DFT results

- NaPb<sub>2</sub>O<sub>6</sub>I [P2<sub>1</sub>/c, no. 14], point defect Se<sub>O</sub> (site 1 of 3), substitution level 1/24: HSE06 hybrid DFT calculated width of the largest electronic gap close to E<sub>F</sub> 3.170 eV, calculated electronic gap between occupied and empty levels 3.170 eV